Computed values

* orthorhombic PbFe2TeO6 [No. 36]: r2SCAN+U max. atomic moment 3.79 μ_B, saturation magnetization 0.00 T, FM stabilisation energy against the most favourable competing order -166 meV per magnetic atom